First-principles data

Formula & Space group & Case & Theory & Density of states within about 0.2 eV of the Fermi level [states/eV per atom] & Spin polarisation near the Fermi level [%] & Largest spin moment on one atom [μB] \\
\hline
ZnPr$_{3}$C & Pm$\bar{3}$m & using the Pr$_{3}$CdC cell parameters & PBE+D4+U & 0.953 & 0.92 & 1.991 \\